DFT results

PBEsol gives Ge3SeTe2 [I4/mmm] a Voigt–Reuss–Hill shear modulus of 45.10 GPa, a VRH Young's modulus of 107.8 GPa, an elastic modulus C11 of 115.6 GPa, an elastic modulus C12 of 58.56 GPa, an elastic modulus C13 of 1.32 GPa and an elastic modulus C33 of 176.0 GPa.
LDA predicts that InZn2Pd3 [P4/mmm] has a mean density of states in a window of roughly ±0.2 eV centred on EF of 0.388 states/eV per atom.
MACE-MPA-0 (machine-learned potential) gives ULi6O6 [R-3m] (+2% strain applied along the [1-100] axis) an E_strain of 1.712 meV atom⁻¹ and a σ (uniaxial, tension positive) of 2.339 GPa.
mBEEF gives SnLa3N2 [I4/mmm] a formation energy of -1.25 eV per atom.
r2SCAN predicts that FeZnPb2O6 [R3] (+1.5% uniaxial strain along [0001]) has an a-axis length of 5.455 Å, a cell parameter along the c axis of 14.70 Å, a ρ of 8.304 g cm⁻³, a mean nearest-neighbour distance of 2.056 Å, a minimum first-shell coordination distance d_min of O of 1.996 Å and a d_max from O to its first coordination shell of 2.456 Å.
r2SCAN gives GaSe [Fm-3m] a mean density of states in a window of roughly ±0.2 eV centred on EF of 0.408 states/eV per atom and an average vF of 9.795 10⁵ m/s.
r2SCAN gives Al2Mo5C2N [R-3m] a mean density of states in a window of roughly ±0.2 eV centred on EF of 0.800 states/eV per atom.
HSE06 gives AuNaCaGeS4 [C2] (-3% (010) biaxial strain) a theoretical band gap of 2.67 eV.